First-principles data

## ZrWCoSi2 in I-4m2
BEEF-vdW results
net magnetization: 0.3 μB per atom

## Fe3Co6Ni2Pd4 in Cm
DFT (PBEsol) results
net magnetization: 1.4 μB per atom

## manganese aluminum(101) surface in I4$_{1}$/amd, 9.9 Å thick layer
DFT (r2SCAN) results
net magnetization: 1.6 μB per atom

## Ti6Al2C in Fm-3m, (111) surface, 18.9 Å film
BEEF-vdW results
net magnetization: 0.2 μB per atom